Compound  Case  Method  Remark  Energy of the heaped or upright form less the flat-lying form [eV]
a 3-atom Rh cluster on bare MgO(100)  unreacted with the surface  rev-vdW-DF2  the same calculation in r2SCAN+rVV10 missed its lab check  -0.52